{"compound": "Bi₃Al₅O₁₂", "space_group": "Ia3̄d", "system": "Sn substitutional on Bi (Sn_Bi)", "method": "r2SCAN with HSE06 band edges", "(-1/+1) thermodynamic transition level above the valence band edge [eV]": 2.33, "(-1/+1) thermodynamic transition level below the conduction band edge [eV]": 2.04}
{"compound": "Cu2MgSiTe4", "space_group": "I-42m", "system": "Fe on Mg's site", "method": "r2SCAN+rVV10 with HSE06 band edges", "remark": "further charges may be stable", "(0/+1) thermodynamic transition level above the valence band edge [eV]": 0.07, "(0/+1) thermodynamic transition level below the conduction band edge [eV]": 1.50, "(-1/0) thermodynamic transition level above the valence band edge [eV]": 1.27, "(-1/0) thermodynamic transition level below the conduction band edge [eV]": 0.29}
{"compound": "Ba₂MgB₆O₁₂", "space_group": "R3̄", "system": "Be substitutional on B (Be_B), at the defect's most favorable μ limit", "method": "r2SCAN with HSE06 band edges", "remark": "further charges may be stable", "charge-state 0 formation energy (E_F at the VB maximum) [eV]": 2.50, "charge-state -1 formation energy (E_F at the VB maximum) [eV]": 4.21}
{"compound": "AsSe2", "space_group": "C2", "system": "Br on Se's site, site 4c at 0.17 0.79 0.85", "method": "r2SCAN+rVV10 with HSE06 band edges", "(0/+1) thermodynamic transition level above the valence band edge [eV]": 0.99, "(0/+1) thermodynamic transition level below the conduction band edge [eV]": 0.78, "(-1/0) thermodynamic transition level above the valence band edge [eV]": 1.35, "(-1/0) thermodynamic transition level below the conduction band edge [eV]": 0.42}
{"compound": "UH₁₂C₈O₆ (001) surface", "space_group": "P1̄", "system": "terminated by a half layer of U over O", "method": "r2SCAN+rVV10", "outward displacement of the outermost U atoms relative to the slab centre [angstrom]": -0.29}
{"compound": "gasparite-(La) (LaAsO₄)", "system": "(011) surface plane, terminated by O over O and LaAs, from the bulk band edges", "method": "DFT-HSE06", "electron affinity (EA) [eV]": 2.11}
{"compound": "SnTe₂ (100) surface", "space_group": "Pbca", "system": "terminated by Te over Sn", "method": "r2SCAN+rVV10", "directionally averaged tensile surface stress [N/m]": 0.6}
{"compound": "CoTeCl", "space_group": "C2/m", "method": "r2SCAN+rVV10", "ΔE_hull [meV/atom]": 123, "E_coh [eV atom⁻¹]": 3.45, "theoretical density [g cm⁻³]": 5.73, "formation energy per atom including spin-orbit coupling [eV atom⁻¹]": -0.507}